When tetragonal MgCd2WN4 [I-42m, No. 121] is calculated with GGA-PBEsol, the elastic Debye temperature θD is 345.2 K.

When PbGe2S6 [Fdd2] is calculated with r²SCAN, the elastic Debye temperature θD is 166.2 K.

When cubic Ba2LuPO6 [Fm-3m, No. 225] is calculated with GGA-PBEsol, the elastic Debye temperature θD is 520.8 K.

We ran GGA-PBEsol on rhombohedral SrCaBiI [R3m, No. 160] and found that its elastic Debye temperature θD is 159.6 K.

When hexagonal ScAgGa [P-6m2, No. 187] is calculated with HSE, the elastic Debye temperature θD is 352.0 K.

When VRuGe [P-6m2] is calculated with HSE, the elastic Debye temperature θD is 396.1 K.

We ran GGA-PBEsol on rhombohedral Li2PbSnCl6 [R3, No. 146] and found that its elastic Debye temperature θD is 171.7 K.

We ran GGA-PBEsol on monoclinic WNbAs2P2 [Cm, No. 8] and found that its elastic Debye temperature θD is 458.4 K.

When orthorhombic IrSiGe [Pmn21, No. 31] is calculated with HSE12, the elastic Debye temperature θD is 402.6 K.

When tetragonal Ga4NP2Sb [P-4m2, No. 115] is calculated with GGA-PBEsol, the elastic Debye temperature θD is 339.5 K.

When triclinic Cs2Sb2STe3 [P1, No. 1] is calculated with PET-MAD-S 1.6 (machine-learned potential), the elastic Debye temperature θD is 90.36 K.

When rhombohedral Nb2WB6 [R-3m, No. 166] is calculated with PET-MAD-S 1.6 (machine-learned potential), the elastic Debye temperature θD is 664.9 K.

We ran EAM (force field) on Ta2Co3Ni [R-3m] and found that its elastic Debye temperature θD is 334.9 K.

We ran GGA-PBEsol on Ca4Pd4ZnCd [C2/m] and found that its elastic Debye temperature θD is 263.6 K.

We ran CHGNet 0.3.0 (machine-learned potential) on BaMgSO [Cmcm] and found that its elastic Debye temperature θD is 256.4 K.

We ran HSE on hexagonal AuCuGa2O4 [P-6m2, No. 187] and found that its elastic Debye temperature θD is 405.4 K.